compound & system & method & remark & log10 of the Mo(110)/SiO2 uptake rate ratio at 150 °C & log10 of the Mo(110)/SiO2 uptake rate ratio at 250 °C & log10 of the Mo(110)/SiO2 uptake rate ratio at 350 °C \\
\hline
clean molybdenum (110) versus OH-terminated amorphous SiO2 (4.1 OH/nm²) & initial uptake of trimethylindium after the inhibitor aniline (100 Pa; a full layer wherever it stays), at 10 Pa precursor & transition-state theory on r²SCAN+rVV10 (no better than guessing on published processes) & this method missed its lab check on sticking probabilities; first steps on ideal surfaces, not a film's selectivity; one patch of a glass that a learned potential made; the slab has a lower form; this approach missed its lab check on selectivity & -12.5 & -11.1 & -9.9 \\